Calculations on HF* on Mo(111) with rev-vdW-DF2 yield a zero-point energy change on adsorption (ΔZPE) of 0.01 eV, a net adsorbate charge (Bader partitioning of the electron density) of -0.17 e, a ΔΦ$_{ads}$ at an area of 1.2 nm² per adsorbate of 0.11 eV and an ω$_{max}$ of the adsorbate (harmonic) of 2787 cm^-1.
Calculations on cyclo-C(CH$_{2}$CH$_{3}$)CH$_{2}$CH$_{2}$CH$_{2}$CH adsorbed on Ru(10$\bar{1}$5) with rev-vdW-DF2 yield a zero-point energy change on adsorption (ΔZPE) of -0.07 eV, a net adsorbate charge (Bader partitioning of the electron density) of -0.21 e, a ΔΦ$_{ads}$ at an area of 1.35 nm² per adsorbate of -0.78 eV and an ω$_{max}$ of the adsorbate (harmonic) of 3017 cm^-1.